Computed values

Compound & Symmetry & Case & Functional & Remark & Result & experiment \\
\hline
thortveitite-type cadmium pyrovanadate & - & - & r²SCAN & - & formation energy -2.2 eV/atom & - \\
CrNbCSi & R3m, rhombohedral & (0001) biaxial strain, ε = -1.6% & GGA-PBEsol & - & volume 12 Å³/atom & - \\
In$_2$GaAlSb$_4$ & P3m1, trigonal & (11$\bar{2}$0) biaxial strain, ε = -3.6% & SevenNet-0 (machine-learned potential) & - & energy relative to the unstrained cell 15.19 meV/atom; mean in-plane stress, positive in tension -1.999 GPa & - \\
Li$_2$PbAl & P4/mmm, tetragonal & - & GGA-PBE & - & density 5.384 g/cm³; mean distance to the nearest neighbour 2.918 Å; mean distance from the Al site to its 8 nearest neighbours 2.918 Å & - \\
WMoN2 & Imm2 & -1.6% biaxial strain in the (010) plane & GGA-PBEsol & - & density of states within about 0.2 eV of the Fermi level 0.427 states/eV per atom; energy relative to the unstrained cell 12.43 meV/atom; mean in-plane stress, positive in tension -12.59 GPa & - \\
rutile-type iron(II) fluoride & - & uniaxial strain ε = +0.5% along [001] & GGA-PBE & - & lattice constant a 4.715 Å; lattice constant c 3.366 Å; density 4.165 g/cm³; mean distance to the nearest neighbour 1.995 Å; shortest distance from Fe to its first shell of neighbours 1.995 Å; longest distance from Fe to its first shell of neighbours 2.151 Å & unstrained FeF2 (rutile, P42/mnm): a = 4.697, c = 3.309 Å, density 4.28 g/cm³ \\
In$_2$WO$_6$ & P4$_2$/mnm, tetragonal & under biaxial strain of +2% in the (001) plane, other dimensions fixed & PET-MAD-S 1.6 (machine-learned potential) & without LO-TO splitting & highest zone-center phonon frequency 813 cm-1 & - \\
Mg$_2$ZnO$_3$ & P$\bar{3}$m1, trigonal & (0001) biaxial strain, ε = +2% & GGA-PBEsol & doubtful & hole mass (harmonic mean over directions) 2.847 m_e & - \\
Ge$_{15}$Si & P3m1, trigonal & under biaxial strain of +2.4% in the (0001) plane, other dimensions fixed & Tersoff (force field) & - & energy relative to the unstrained cell 14.94 meV/atom; mean in-plane stress, positive in tension 4.240 GPa & - \\
Li$_7$Pb$_2$ & Cmmm, orthorhombic & uniaxial strain ε = +1.5% along [100] & r2SCAN+rVV10 & - & density of states within about 0.4 eV of the Fermi level 0.184 states/eV per atom & - \\
In$_3$La & Pm$\bar{3}$m, cubic & - & PBE+D3(BJ) & - & density of states within about 0.2 eV of the Fermi level 0.543 states/eV per atom & - \\
NiPtCu & P3m1 & - & PET-OMat-S (machine-learned potential) & - & bulk modulus 192 GPa & - \\